Relaxed structures from a DFT study of O on N's site next to O on N's site in BN (P63/mmc); at the measured lattice

They can include metastable forms, forms that only their symmetry keeps from distorting, and reference structures, such as a clean host or a free molecule. Many lattices were held, and may come from another functional. Learned potentials proposed many of the starting structures, and made any amorphous part.

A supercell with the defect (84 B, 82 N and 2 O atoms, charge +1, net moment 1 μB), relaxed in HSE06:
168
Lattice="-8.764 6.5056 -6.661 -8.764 6.5056 6.661 8.764 6.5056 -6.661" pbc="T T T"
O -0.011 11.631 -11.736
B -1.271 12.347 -11.705
N -1.254 13.761 -11.693
B -6.254 9.389 -8.332
B -3.75 9.388 -8.316
B 3.76 9.389 -8.303
N -5.002 10.111 -8.332
N -2.497 10.111 -8.299
N 2.509 10.111 -8.275
B -5.002 11.557 -8.328
B -2.498 11.556 -8.302
N -6.254 12.28 -8.329
N -3.75 12.279 -8.328
N -1.245 12.278 -8.301
B -6.253 13.725 -8.325
B -3.75 13.725 -8.327
B -1.246 13.724 -8.318
N -5.002 14.449 -8.328
N -2.498 14.448 -8.333
B -5.002 15.894 -8.326
N -6.255 16.617 -8.318
B -1.241 9.39 -8.241
B 1.256 9.389 -8.228
B 0.006 11.551 -8.244
N 0.007 10.11 -8.15
O -10.053 15.922 -5.074
N -6.29 5.096 -5.002
N -3.775 5.098 -4.996
N -1.264 5.097 -4.991
N 1.246 5.096 -4.991
N 3.759 5.092 -5
N 6.285 5.074 -5.022
B -7.492 5.844 -5.045
B -5.02 5.823 -4.998
B -2.517 5.821 -4.989
B -0.01 5.82 -4.986
B 2.496 5.819 -4.99
B 5.002 5.814 -5.004
N -7.527 7.263 -5.038
N -5.022 7.266 -5
N -2.516 7.266 -4.982
N -0.009 7.264 -4.976
N 2.499 7.261 -4.981
N 5.008 7.253 -4.998
B -8.771 7.998 -5.029
B -6.263 7.995 -5.014
B -3.764 7.991 -4.989
B -1.262 7.989 -4.975
B 1.242 7.986 -4.973
B 3.747 7.982 -4.986
B 6.246 7.987 -5.01
N -8.774 9.432 -5.013
N -6.273 9.435 -5.005
N -3.768 9.435 -4.986
N -1.263 9.434 -4.968
N 1.244 9.431 -4.967
N 3.75 9.426 -4.983
B -10.027 10.154 -5.007
B -7.521 10.161 -5.006
B -5.017 10.161 -4.995
B -2.514 10.158 -4.978
B -0.009 10.156 -4.971
B 2.494 10.152 -4.976
N -10.027 11.601 -5.007
N -7.527 11.607 -5.003
N -5.022 11.606 -4.998
N -2.516 11.604 -4.981
N -0.009 11.602 -4.97
B -8.777 12.324 -5.003
B -6.272 12.33 -5.006
B -3.767 12.328 -4.992
B -1.262 12.326 -4.979
N -8.784 13.785 -5.002
N -6.277 13.777 -5.014
N -3.77 13.773 -4.998
N -1.263 13.772 -4.987
B -10.034 14.452 -5.044
B -7.518 14.507 -4.997
B -5.02 14.495 -5.008
B -2.516 14.496 -4.995
N -7.536 15.946 -4.958
N -5.027 15.942 -5.014
B -6.28 16.651 -4.997
B -8.759 16.651 -4.599
B -2.499 2.884 -1.667
B 0.005 2.885 -1.671
N -3.751 3.606 -1.66
N -1.247 3.607 -1.668
N 1.258 3.606 -1.671
B -3.752 5.051 -1.662
B -1.246 5.052 -1.668
B 1.258 5.052 -1.669
N -5.003 5.774 -1.656
N -2.499 5.775 -1.664
N 0.005 5.775 -1.664
B -7.508 7.218 -1.655
B -5.004 7.219 -1.664
B -2.5 7.219 -1.663
B 0.007 7.22 -1.661
N -8.759 7.942 -1.668
N -6.256 7.942 -1.669
N -3.752 7.943 -1.662
N 1.257 7.943 -1.656
B -11.262 9.388 -1.671
B -8.759 9.389 -1.67
B -6.256 9.388 -1.67
B -3.753 9.388 -1.664
B -1.246 9.389 -1.659
B 1.259 9.388 -1.655
N -12.514 10.111 -1.67
N -10.01 10.111 -1.674
N -7.507 10.111 -1.672
N -5.003 10.111 -1.666
N 0.005 10.112 -1.652
B -15.017 11.556 -1.66
B -12.514 11.557 -1.667
B -10.01 11.557 -1.665
B -7.507 11.557 -1.662
B -5.004 11.557 -1.664
B -2.5 11.558 -1.658
B 0.006 11.556 -1.659
N -13.767 12.28 -1.665
N -11.262 12.281 -1.668
N -8.758 12.28 -1.658
N -6.255 12.28 -1.66
N -3.751 12.28 -1.657
B -13.766 13.725 -1.666
B -11.261 13.726 -1.652
B -3.752 13.727 -1.659
B -1.247 13.728 -1.663
N -15.019 14.449 -1.668
N -12.514 14.449 -1.663
N -2.499 14.449 -1.661
B -6.255 5.049 -1.63
N -7.508 5.772 -1.634
N -1.247 7.944 -1.649
N -2.499 10.112 -1.645
N -1.247 12.28 -1.644
B -8.757 13.725 -1.628
B -6.255 13.726 -1.642
N -10.01 14.45 -1.631
N -7.507 14.449 -1.613
N -5.003 14.449 -1.648
B -2.516 5.807 1.647
N -2.514 7.268 1.624
B -3.775 7.977 1.634
N -3.756 9.428 1.63
B -2.54 10.15 1.617
N -2.511 2.921 1.657
B -3.767 3.645 1.667
N -6.268 5.093 1.68
N -3.764 5.092 1.661
B -7.522 5.818 1.681
B -5.02 5.813 1.665
N -7.521 7.265 1.673
N -5.016 7.262 1.656
B -8.775 7.989 1.671
B -6.273 7.986 1.662
N -11.283 9.436 1.661
N -8.774 9.435 1.667
N -6.265 9.433 1.659
B -12.535 10.158 1.656
B -10.028 10.158 1.666
B -7.523 10.157 1.666
B -5.023 10.156 1.65
N -7.507 5.775 5.012
B -7.506 7.221 4.996
N -8.759 7.944 4.998
